compound  space group  functional  remark  Debye temperature from elastic constants [K]
trigonal CrMoC2  P-3m1, No. 164  PBEsol  -  881.4
orthorhombic ordered InP0.25As0.5Sb0.25  Pmm2, No. 25  PBE  doubtful  230.7
cubic ordered In0.75Ga0.25Sb  P-43m, No. 215  PBE  doubtful: the k-mesh, or the interpolation on it, may be too coarse  169.9
GaAl2N3  Cmc21  MACE-MPA-0 (machine-learned potential)  -  756.6
orthorhombic ordered In0.5Ga0.5P0.25As0.75  Pmm2, No. 25  PET-OMat-S (machine-learned potential)  -  279.1
monoclinic ordered CoNiGe0.5Si1.5  Pm, No. 6  GFN1-xTB (tight binding)  -  417.5
In2SbGa6Al3P12  C2  PET-OMAD-S (machine-learned potential)  -  313.5
tetragonal ordered TaNSe0.5S0.5  P4mm, No. 99  PET-OMat-S (machine-learned potential)  -  378.2
orthorhombic Mo3W2Nb  Cmm2, No. 35  PBE  -  397.3
tetragonal ordered Si0.25Ge0.75  P-4m2, No. 115  PBEsol  -  395.6
tetragonal ZnRu2Si  P4/mmm, No. 123  PBEsol  -  481.4
orthorhombic ordered InP0.5As0.25Sb0.25  Pmm2, No. 25  PET-OMat-S (machine-learned potential)  -  241.9
monoclinic NbTiCN  C2/m, No. 12  PBEsol  -  816.3
cubic ordered HgSe0.75S0.25  P-43m, No. 215  PET-MAD-S 1.6 (machine-learned potential)  -  142.8
orthorhombic Ge2As2O  Cmc2_1, No. 36  MACE-MPA-0 (machine-learned potential)  -  248.1
L10 PdPt  P4/mmm  MACE-MPA-0 (machine-learned potential)  -  257.7